DFT results

Compound; System; Method; Remark; Stable charge across the gap of Si0.75Ge0.25 [e]
B on Si's site near the interface of pseudomorphic Si0.75Ge0.25 on Si(001); 3.4 Å into the Si from interface 1; HSE06; "one site in one model; shallow levels aren't counted"; -1
O vacancy near the SiO2/strained-Si0.75Ge0.25(001) interface, strain set by Si; 0.3 Å into the Si0.75Ge0.25 from interface 1; TASK; "one site in one model; shallow levels aren't counted"; 0.00